crystal; case; theory; remark; EB(Hf 4f7/2) (adsorbate-free surface E_vac = 0, calibrated to one experimental line) [eV]
OH-terminated amorphous HfO2 (6.7 OH nm⁻²); "surface Hf atom (bonded to 6 O, and to N of the adsorbate; 3.2 Å below the adsorbate-free surface's top heavy atom) beside intact adsorbed HNEt2, coverage = 0.84/nm2"; PBEsol ΔSCF on r2SCAN+rVV10 geometries; "its lab check passed, but had no case like this; one small patch, and a learned potential made the glass; its calibration, in a metal, may not carry over; less sure for a transition metal in a compound"; 20.37